First-principles data

| Formula | System | Theory | Remark | Ni–C stretching force constant for the nearest C atom [eV/Å²] | k_stretch(Ni–C) for the 2nd–4th closest C atoms to Ni [eV/Å²] |
|---|---|---|---|---|---|
| diamond (C) | substitutional Ni dopant, net charge: +1, unpaired electrons: 1 | r2SCAN | rough, as its spin state depends on the k-points; rough, as a distortion around the defect is nearly unstable | 23.9 | 22.0 |